## Cu2CoIrS4 [Pm]
MS2 results
remark: doubtful: it includes the strain energy of another functional's geometry
mixing energy relative to CuIrS2 and CuCoS2 in the P21/m structure: 5.578 meV atom⁻¹